{"formula": "Pd₄Sr₇O₁₅", "sg": "Pc, #7", "xc": "r2SCAN", "number of electrons in occupied 4d states per Pd atom": 7.9, "centroid of the occupied Pd 4d PDOS (E_VBM = 0) [eV]": -3.80, "number of electrons in occupied 2p states per O atom": 5.1, "centroid of the occupied O 2p PDOS (E_VBM = 0) [eV]": -2.32}
{"formula": "Ti₁₁O₁₈", "sg": "P1, #1", "xc": "r2SCAN+U", "number of electrons in occupied 3d states per Ti atom": 2.1, "centroid of the occupied Ti 3d PDOS (E_VBM = 0) [eV]": -4.11, "number of electrons in occupied 2p states per O atom": 5.0, "centroid of the occupied O 2p PDOS (E_VBM = 0) [eV]": -5.11}
{"formula": "Tl3CmBr6", "sg": "P21/c", "xc": "r2SCAN+rVV10", "number of electrons in occupied 6s states per Tl atom": 2.0, "centroid of the occupied Tl 6s PDOS (E_VBM = 0) [eV]": -3.48, "number of electrons in occupied 6p states per Tl atom": 0.8, "Cm 6d orbital occupancy per atom": 1.8, "Cm 5f orbital occupancy per atom": 7.1, "mean energy of filled Cm 5f states referenced to the top of the valence band [eV]": -2.22}
{"formula": "RbIF₄", "sg": "C2/c, #15", "xc": "r2SCAN", "number of electrons in occupied 4p states per Rb atom": 6.0, "centroid of the occupied Rb 4p PDOS (E_VBM = 0) [eV]": -8.94, "number of electrons in occupied 5p states per I atom": 3.0, "centroid of the occupied I 5p PDOS (E_VBM = 0) [eV]": -3.33, "number of electrons in occupied 2p states per F atom": 5.5, "centroid of the occupied F 2p PDOS (E_VBM = 0) [eV]": -3.72}
{"formula": "AgBiF4", "sg": "I41/amd", "xc": "r2SCAN", "number of electrons in occupied 2p states per F atom": 5.6, "centroid of the occupied F 2p PDOS (E_VBM = 0) [eV]": -4.05}
{"formula": "HfO₂", "sg": "C2/m, #12", "xc": "r2SCAN", "number of electrons in occupied 5d states per Hf atom": 1.7, "centroid of the occupied Hf 5d PDOS (E_VBM = 0) [eV]": -2.74, "number of electrons in occupied 2p states per O atom": 4.9, "centroid of the occupied O 2p PDOS (E_VBM = 0) [eV]": -1.88}
{"formula": "AgIn5Sn", "sg": "C2/c", "xc": "r2SCAN", "number of electrons in occupied 5s states per Sn atom": 1.5, "band center ε_5s − EF of occupied Sn states [eV]": -6.69, "number of electrons in occupied 5p states per Sn atom": 2.4, "band center ε_5p − EF of occupied Sn states [eV]": -3.28}
{"formula": "USc₂K₂Se₆", "sg": "C2/m, #12", "xc": "r2SCAN+rVV10", "number of electrons in occupied 3p states per K atom": 6.0, "centroid of the occupied K 3p PDOS (E_VBM = 0) [eV]": -14.07, "number of electrons in occupied 3d states per Sc atom": 1.6, "number of electrons in occupied 6d states per U atom": 2.4, "number of electrons in occupied 5f states per U atom": 2.9, "centroid of the occupied U 5f PDOS (E_VBM = 0) [eV]": -0.64}
{"formula": "Pb₂NaCs₃F₉", "sg": "P3̄m1, #164", "xc": "r2SCAN", "number of electrons in occupied 5p states per Cs atom": 5.9, "band center ε_5p − EF of occupied Cs states [eV]": -7.16, "number of electrons in occupied 6s states per Pb atom": 1.6, "band center ε_6s − EF of occupied Pb states [eV]": -5.52, "number of electrons in occupied 6p states per Pb atom": 0.7, "band center ε_6p − EF of occupied Pb states [eV]": -4.66}
{"formula": "C32H20N4", "sg": "P-1", "xc": "r2SCAN+rVV10", "number of electrons in occupied 2p states per C atom": 2.8, "centroid of the occupied C 2p PDOS (E_VBM = 0) [eV]": -5.69, "number of electrons in occupied 1s states per H atom": 0.7, "centroid of the occupied H 1s PDOS (E_VBM = 0) [eV]": -6.88, "number of electrons in occupied 2p states per N atom": 3.4, "centroid of the occupied N 2p PDOS (E_VBM = 0) [eV]": -5.28}
{"formula": "Al₃Pt₂RhZr₃", "sg": "P6̄2m, #189", "xc": "r2SCAN", "number of electrons in occupied 3p states per Al atom": 2.3, "band center ε_3p − EF of occupied Al states [eV]": -3.07}
{"formula": "CeLiKS₃", "sg": "P2₁/m, #11", "xc": "r2SCAN+rVV10", "number of electrons in occupied 3p states per K atom": 6.0, "centroid of the occupied K 3p PDOS (E_VBM = 0) [eV]": -12.54, "number of electrons in occupied 5d states per Ce atom": 2.2, "number of electrons in occupied 4f states per Ce atom": 1.0, "centroid of the occupied Ce 4f PDOS (E_VBM = 0) [eV]": -0.61, "number of electrons in occupied 3p states per S atom": 4.8}
{"formula": "SnGa₂Sr", "sg": "Pnma, #62", "xc": "r2SCAN", "number of electrons in occupied 5p states per Sn atom": 2.7, "band center ε_5p − EF of occupied Sn states [eV]": -3.21}
{"formula": "ZnCu₄Ni", "sg": "C2/m, #12", "xc": "r2SCAN", "number of electrons in occupied 3d states per Ni atom": 9.0, "band center ε_3d − EF of occupied Ni states [eV]": -1.44, "number of electrons in occupied 3d states per Cu atom": 9.8, "band center ε_3d − EF of occupied Cu states [eV]": -3.15, "number of electrons in occupied 3d states per Zn atom": 10, "band center ε_3d − EF of occupied Zn states [eV]": -7.68}
{"formula": "Cu₂PtSc", "sg": "I4/mmm, #139", "xc": "r2SCAN", "number of electrons in occupied 3d states per Sc atom": 2.0, "band center ε_3d − EF of occupied Sc states [eV]": -3.05, "number of electrons in occupied 5d states per Pt atom": 9.1, "band center ε_5d − EF of occupied Pt states [eV]": -3.83, "number of electrons in occupied 3d states per Cu atom": 9.7, "band center ε_3d − EF of occupied Cu states [eV]": -3.04}
{"formula": "Al₃IrNi₂Ti₃", "sg": "P6̄2m, #189", "xc": "r2SCAN", "number of electrons in occupied 3d states per Ti atom": 2.9, "band center ε_3d − EF of occupied Ti states [eV]": -1.99, "number of electrons in occupied 3d states per Ni atom": 8.8, "band center ε_3d − EF of occupied Ni states [eV]": -2.38, "number of electrons in occupied 5d states per Ir atom": 8.1, "band center ε_5d − EF of occupied Ir states [eV]": -3.71}
{"formula": "PtV₆Sb", "sg": "Pm3̄, #200", "xc": "r2SCAN", "number of electrons in occupied 5p states per Sb atom": 3.7, "band center ε_5p − EF of occupied Sb states [eV]": -4.72}
{"formula": "GaPtCu₂", "sg": "Pmmn, #59", "xc": "r2SCAN", "number of electrons in occupied 3d states per Cu atom": 9.7, "band center ε_3d − EF of occupied Cu states [eV]": -3.05, "number of electrons in occupied 5d states per Pt atom": 9.1, "band center ε_5d − EF of occupied Pt states [eV]": -3.70, "number of electrons in occupied 4s states per Ga atom": 1.3, "band center ε_4s − EF of occupied Ga states [eV]": -7.53}
{"formula": "Ir₇Er₄Ge₆", "sg": "Im3̄m, #229", "xc": "r2SCAN", "number of electrons in occupied 5d states per Er atom": 2.2, "band center ε_5d − EF of occupied Er states [eV]": -3.61, "number of electrons in occupied 5d states per Ir atom": 8.0, "band center ε_5d − EF of occupied Ir states [eV]": -3.05, "number of electrons in occupied 4s states per Ge atom": 1.3, "band center ε_4s − EF of occupied Ge states [eV]": -9.51}
{"formula": "Pt3Ge2", "sg": "Cmcm", "xc": "r2SCAN", "number of electrons in occupied 5d states per Pt atom": 9.0, "band center ε_5d − EF of occupied Pt states [eV]": -3.82, "number of electrons in occupied 4s states per Ge atom": 1.5, "band center ε_4s − EF of occupied Ge states [eV]": -9.56, "number of electrons in occupied 4p states per Ge atom": 2.7, "band center ε_4p − EF of occupied Ge states [eV]": -4.74}
{"formula": "Cu2Au2Sb", "sg": "P4/mbm", "xc": "r2SCAN", "number of electrons in occupied 5p states per Sb atom": 3.5, "band center ε_5p − EF of occupied Sb states [eV]": -4.15}
{"formula": "SnAu₃Ba₆", "sg": "P2₁/m, #11", "xc": "r2SCAN", "number of electrons in occupied 5p states per Sn atom": 4.2, "band center ε_5p − EF of occupied Sn states [eV]": -0.94}
{"formula": "Sn₂Co₃Zr₂", "sg": "R3m, #160", "xc": "r2SCAN", "number of electrons in occupied 5p states per Sn atom": 3.1, "band center ε_5p − EF of occupied Sn states [eV]": -3.35}
{"formula": "Ir₂RhMg₃YGd₂", "sg": "Amm2, #38", "xc": "r2SCAN", "number of electrons in occupied 4d states per Rh atom": 8.9, "band center ε_4d − EF of occupied Rh states [eV]": -2.30, "number of electrons in occupied 5d states per Ir atom": 8.3, "band center ε_5d − EF of occupied Ir states [eV]": -2.47}